First-principles data

Calculations on a free-standing 0.49 nm thick (11-20) film of Co in P63/mmc (4 atomic layers) with DFT (PBEsol) yield a largest atomic magnetic moment of 1.83 μB, a lowest atomic magnetic moment (negative if opposed to the largest) of 1.60 μB and a net sum of the atomic magnetic moments (per 8-atom cell) of 13.72 μB. With PBE0-D3(BJ) on r2SCAN+rVV10 geometries, we obtain for one NH3 molecule in a-SiO2 (most favorable site in one cell, center to nearest glass atom 2.48 Å before insertion, shortest contact after insertion 2.03 Å for N–Si) (remark: not checked against measurements; a learned potential made the glass) a solution energy (from the free gas, negative if bound) of -0.72 eV. Calculations on interstitial Ru diffusion in trigonal Nb2N in P-31m with RPBE on r2SCAN geometries (remark: not checked against measurements; a lower, disordered structure isn't counted) yield a migration barrier (within the (001) plane) of 0.48 eV, a migration barrier (in all three dimensions) of 1.27 eV and a solution energy at the highest saddle (against bulk Ru) of 6.26 eV. With PBEsol on HSE06 geometries, we obtain for C at the Al position in wurtzite AlN (charge 0, spin 1/2, about Cs symmetry, nucleus: Al with 4 N at 1.87 to 1.94 Å, 2.62 Å from the atom with the most spin, mean of 2 alike) a quadrupole coupling eQVzz/h of ²⁷Al of 4.05 MHz and a net spin on the atom (in its Voronoi cell) of 0.032 electrons. Calculations on the aqueous-phase ligand exchange [Zn(H2PO4)(H2O)5]⁺ + H2PO4⁻ → [Zn(H2PO4)2(H2O)3] + 2 H2O (ligand, in any protonation state: phosphate) with PBE0-D3(BJ)/SMD//B3LYP-D4 with 12 explicit outer waters (remark: the same calculation in ωB97M-V/SMD missed its lab check; the method's mean absolute error on like measurements is 2.2 log units) yield a log10 of the binding constant at 25 °C of 1.8. Calculations on W impurity at the Σ5 (310)[001] symmetric tilt grain boundary in face-centered cubic Cu (Γ = 1/0.81 atoms/nm²) with DFT (r2SCAN) (remark: only its sign was checked against measurements) yield a Rice-Wang change in the work of separation per solute atom (negative if embrittling) (solute at its most stable site on either fracture surface) of 0.32 eV and a change in the work of separation per area (solute at its most stable site on either fracture surface) of 0.06 J/m². Calculations on MgIn in P4/mmm with RPBE + Boltzmann transport with electron-phonon scattering (remark: the same calculation in r2SCAN missed its lab check on Hall coefficients for a constant mean free path; the functionals disagree on the Hall coefficient's sign) yield an ordinary weak-field Hall coefficient at 295 K (negative if electron-like) (field along a) of 0.004 ×10⁻¹⁰ m³/C, an ordinary weak-field Hall coefficient at 295 K (negative if electron-like) (field along c) of 0.261 ×10⁻¹⁰ m³/C, an ordinary weak-field Hall coefficient at 295 K (negative if electron-like) (averaged over directions) of 0.090 ×10⁻¹⁰ m³/C and a phonon-limited Hall mobility at 295 K (from the means over directions) of 1.5 cm²/(V s). Calculations on the reaction BH2* → BH* + H* (decomposition of an adsorbed fragment; the group's H moves to a surface Si atom that is three or more bonds from its site, and its B atom bonds to a surface Si atom that is bonded to its site) at the two atoms of one dimer (Si-BH2 and Si-H) on otherwise clean Si(001)-2×1, with one C atom in the nearest like top site that isn't bonded to the site (2.36 nm² cell) with r2SCAN+rVV10 (remark: the reference surface relaxed to a lower form; the surface rearranged as it relaxed) yield a length of the new H-Si bond in the product of 1.49 Å and a length of the new B-Si bond in the product of 1.98 Å. With PBEsol ΔSCF on r2SCAN+rVV10 geometries, we obtain for a surface W atom (bonded to 10 W, and to Al of the adsorbate; level with the adsorbate-free surface's top heavy atom; W-W 2.69 to 3.19 Å, W-adsorbate Al 3.19 Å) beside the adsorbed product of the step AlMe3 → AlMe2* + Me* on bare W(110) slab (adsorption density 0.88 nm⁻²) (remark: its lab check passed, but had no case like this; the product may have lower forms) a core-level W 4f7/2 binding energy (from the Fermi level, calibrated to one measured line) of 31.25 eV and a core-level W 4f7/2 binding-energy shift (relative to the substrate's own line) of -0.14 eV. Calculations on MoF6 on Mo(110) with one threefold-hollow O per two surface Mo atoms in a (2×1) arrangement (coverage 0.89 per nm², reacted: split into MoF4 (on Mo and O) and 2 × F (on Mo), 2 Mo-F bonds opened) with rev-vdW-DF2 (remark: not checked against measurements; other products may be lower) yield a reactive adsorption energy from the gas (negative if exothermic) of -2.43 eV. Calculations on [TiO(C4H6O6)(H2O)4]2+ in water (distorted octahedral, singlet, ligand bound by 1 carboxyl O, protonated at alcohol O ×2 and carboxyl O ×2; ligand, in any protonation state: L-tartrate) with ωB97M-V/SMD//B3LYP-D4 with no outer waters yield a Wiberg bond order from Ti to the ligand's carboxyl O of 0.14, a Wiberg bond order from Ti to oxo of 2.12, a lowest Wiberg bond order from Ti to water of 0.38 and a highest Wiberg bond order from Ti to water of 0.43. Calculations on the reaction N-H* + MoO2Cl2 → N-MoO2Cl* + HCl at a full inhibitor layer of phenol (bound by phenol → C6H5O* + H*; 1.7 per nm²), less one molecule per cell, on a-Si3N4 surface bearing 4.3 NH2 groups and 4.3 NH groups per nm² (at a gas pressure of 10 Pa, in a 1.16 nm² simulation cell) with transition-state theory on rev-vdW-DF2//r2SCAN+rVV10 (remark: not checked against measurements; its edge-sharing tetrahedra may be unusually reactive; one patch of a glass that a learned potential made; the slab has a lower form; with estimated vibrations) yield a Arrhenius activation energy of the reaction from the adsorbed state (400 °C) of 0.93 eV, a log10 of the rate constant of the reaction from the adsorbed state in s⁻¹ (400 °C) of 6.3 and a log10 of the reaction probability per collision (400 °C) of -3.3. Calculations on the PO/Ru(10-15) adsorption system with r2SCAN+rVV10//rev-vdW-DF2 (remark: the same calculation in rev-vdW-DF2 missed its lab check) yield a formation energy (against H2O(g), PH3(g) and H2(g)) of -3.02 eV. With LAK on r2SCAN geometries, we obtain for an O atom (bonded to 2 In and 1 Ga at 1.82 to 2.22 Å) in amorphous In-Ga-Zn-O (In:Ga:Zn = 1:3:2) (quenched sample no. 7, free of defects) (remark: such values missed their lab check; a learned potential made the glass) a quadrupole coupling C_Q of ¹⁷O of 4.50 MHz. With r2SCAN-D4//ωB97X-D3(BJ), we obtain for dissociative attachment of an electron to an isolated Zn(OAc) molecule yielding OAc⁻ and atomic Zn (remark: not checked against measurements) a thermochemical threshold energy at 0 K of -0.90 eV. Calculations on an antiparallel bilayer of InSe in AbbA CbbC stacking (bottom-up stacking notation, uppercase anions) with rev-vdW-DF2 (remark: not checked against measurements; sensitive to the choice of valence shells) yield an energy relative to AbbA BaaB stacking of -9.08 meV per unit cell and an interlayer spacing between the facing atomic planes of 2.940 Å.